Calculated properties

At the PBEsol level, cubic F6 Hf1 Sr1 in Fm-3m (started as R-3) shows a formation energy from the elements of -3.86 eV atom⁻¹.

According to r2SCAN, YNi4Sn in Cmmm has a formation energy from the elements of -0.37 eV atom⁻¹.

At the PET-MAD-S 1.6 (machine-learned potential) level, orthorhombic Au1 Ga1 Sr1 Zn2 in Imm2 shows a formation energy from the elements of -0.48 eV atom⁻¹.

According to r2SCAN+D3(BJ), orthorhombic C2 Ti1 V2 in Immm has a formation energy from the elements of -0.78 eV atom⁻¹.